Computed values

CaAs2S4 (space group P1); r2SCAN+rVV10; formation energy -0.8 eV/atom
Pd4Cu3SrO12 (space group Im-3); r2SCAN+U; formation energy -0.9 eV/atom